Computed values

Within PBEsol, a neutral Cs-site vacancy in cesium platinum hydride (Cs₂PtH₄) [P4₂/mnm] (28-atom cell, μ_i = μ_i(pure element)) is found to have an energy of formation of 3.9 eV. Within PET-OMat-S (machine-learned potential), a neutral Al vacancy (13-fold site) in Ir3PtAl4 [P4/mmm] (32-atom cell, from the pure elements) is found to have an energy of formation of 2.1 eV. A neutral Sn interstitial in HfSn₃S₆Se₂ [P3m1] (36-atom cell, μ_i = μ_i(pure element)) was studied in rev-vdW-DF2, where its energy of formation equals 0.1 eV. Within HSE06, a neutral Ga antisite on the vanadium site in V-Ru-Ga compound VRu₂Ga [Fm3̄m] (32-atom cell, μ_i = μ_i(pure element)) (remark: doubtful: it includes the strain energy of another functional's geometry) is found to have an energy of formation of 1.2 eV. A neutral Ca antisite on the La site (site 1 of 2) in calcium lanthanum selenide (CaLa₂Se₄) [P2/m] (28-atom cell, μ_i = μ_i(pure element)) was studied in r2SCAN, where its energy of formation equals 2.1 eV. Within optPBE-vdW, a neutral P antisite on the Zn site in calcium silver zinc phosphide (Ca₂AgZn₂P₃) [P6₃/mmc] (48-atom cell, μ_i = μ_i(pure element)) (remark: doubtful: it includes the strain energy of another functional's geometry) is found to have an energy of formation of 2.4 eV. Within SevenNet-0 (machine-learned potential), a neutral F interstitial in GdSF [P4/nmm] (24-atom cell, μ_i = μ_i(pure element)) is found to have an energy of formation of -1.3 eV. A neutral Si-on-Ge antisite (site 3 of 3) in Ge3Si [Pmc21] (32-atom cell, Ge-rich) was studied in rSCAN (remark: doubtful: it includes the strain energy of another functional's geometry), where its energy of formation equals -0.1 eV. Within rMS-RPBEl, a neutral Pd-site vacancy in Ca-Pd-Al compound Ca₃Pd₄Al₄ [I4̄2m] (33-atom cell, μ_i = μ_i(pure element)) (remark: doubtful: it includes the strain energy of another functional's geometry) is found to have an energy of formation of 2.0 eV. A neutral Co interstitial in strontium rhodium cobalt oxide (SrRhCoO₆) [P312] (27-atom cell, μ_i = μ_i(pure element)) was studied in TM (remark: doubtful: it includes the strain energy of another functional's geometry), where its energy of formation equals -4.0 eV. A neutral O vacancy in AuOCl [R-3] (36-atom cell, from the pure elements) was studied in r2SCAN, where its energy of formation equals 1.8 eV. Within PBEsol, a neutral La antisite on the Ca site in Ca-La-Pt compound CaLa₃Pt₂ [Pmc2₁] (24-atom cell, μ_i = μ_i(pure element)) is found to have an energy of formation of -0.1 eV. A neutral Mg-site vacancy in MgPb₂S₂Se [I4/mmm] (30-atom cell, μ_i = μ_i(pure element)) was studied in optB86b-vdW (remark: doubtful: it includes the strain energy of another functional's geometry), where its energy of formation equals 3.9 eV. A neutral S-site vacancy (next to 1 Ag and 3 Ti) in titanium silver sulfide (Ti₃Ag₃S₈) [R3̄m] (28-atom cell, μ_i = μ_i(pure element)) was studied in PBEsol, where its energy of formation equals 2.8 eV. Within r2SCAN, a neutral S interstitial in MgCd2Hg2S5 [Imm2] (30-atom cell, from the pure elements) is found to have an energy of formation of 1.4 eV. Within r2SCAN, a neutral C-site vacancy (site 8 of 9) in Ge₅Si₂C₉ [Pm] (32-atom cell, μ_i = μ_i(pure element)) (remark: doubtful: it includes the strain energy of another functional's geometry) is found to have an energy of formation of 0.1 eV. Within r²SCAN+D3(BJ)-ATM, a neutral Sn-site vacancy in SnZnGe₂O₆ [R3] (40-atom cell, μ_i = μ_i(pure element)) (remark: doubtful: it includes the strain energy of another functional's geometry) is found to have an energy of formation of -3.1 eV. Within MACE-MPA-0+D3(BJ) (machine-learned potential), a neutral P vacancy in a sheet of ZnPS3 (30-atom cell, from the pure elements) is found to have an energy of formation of 1.5 eV. A neutral Si vacancy (site 3 of 5) in Ru8GeSi7 [P4/mmm] (32-atom cell, from the pure elements) was studied in PBEsol, where its energy of formation equals 1.6 eV. Within SevenNet-0 (machine-learned potential), a neutral Zr vacancy (site 1 of 2) in YZr3N4 [Cmmm] (32-atom cell, from the pure elements) is found to have an energy of formation of 4.0 eV. A neutral Co-on-Nb antisite in NbMoCo4 [R-3m] (36-atom cell, from the pure elements) was studied in SevenNet-l3i5 (machine-learned potential), where its energy of formation equals 0.9 eV. A neutral Ti-on-Sn antisite (site 1 of 2) in TiSn2PtSe8 [P1] (24-atom cell, from the pure elements) was studied in rVV10, where its energy of formation equals -1.6 eV. Within MACE-MPA-0 (machine-learned potential), a neutral Al-site vacancy (next to 3 Al, 12 Co and 1 Nb) in Ta-Nb-Co-Al compound TaNbCo₈Al₂ [P3m1] (36-atom cell, μ_i = μ_i(pure element)) is found to have an energy of formation of 2.5 eV. Within rev-vdW-DF2, a neutral Sc-site vacancy (13-fold site) in Sc-Co-Ga compound Sc₃Co₂Ga [P4/mmm] (24-atom cell, μ_i = μ_i(pure element)) (remark: doubtful: it includes the strain energy of another functional's geometry) is found to have an energy of formation of 2.5 eV.